Crystal, Case, Theory, Remark, Result
C on O's site with added H near the interface of amorphous SiO2 on amorphous InGaZnO4, 2.2 Å into the amorphous InGaZnO4 from interface 2, HSE06, one site in one model; a metastable level; the glass itself may hold the carrier; this method missed its lab check, (0/-1) charge transition level above the VBM of amorphous InGaZnO4 2.24 eV
an O vacancy with added H and F near the interface of amorphous Al2O3 on amorphous InGaZnO4, 5.1 Å into the amorphous Al2O3 from interface 1, HISS, one site in one model; a metastable level in HSE06; the same calculation in HSE06 missed its lab check, (+1/0) charge transition level above the VBM of amorphous InGaZnO4 1.93 eV